First-principles data

1. Ge8Te7Se in R3m, (11-20) surface, ending in half a plane of Ge2Te4 over Ge: r2SCAN+rVV10 surface formation energy 0.45 J m⁻²
2. Sc4Rh2Pd in R-3m, (0001) surface, ending in Sc over Rh: r2SCAN surface formation energy 1.14 J m⁻²
3. HgWO4 (mercury tungstate) in C2/c, (111) face, top layer O, then O and O: r2SCAN surface formation energy 0.39 J m⁻²
4. As4Si2Sr3(11-1) in C2/c, top layer SrAs, then Sr: r2SCAN+rVV10 surface formation energy 0.89 J m⁻²
5. CsSO3F (cesium fluorosulfate) in P21/c, (001) face, top layer OF, then 2 O: r2SCAN surface formation energy 0.11 J m⁻²
6. Li13Sn5(10-10) in P-3m1, top layer Li4Sn2, then Li5Sn: r2SCAN surface formation energy 0.86 J m⁻²
7. L10 MnGa in P4/mmm, (101) surface, ending in MnGa over MnGa: r2SCAN surface formation energy 1.14 J m⁻²
8. C12H12HoNaO12 in C2221, (001) surface, ending in 2 H (out of CH2) over O, O, O, C (out of CH2) and H: r2SCAN+rVV10 surface formation energy 0.45 J m⁻²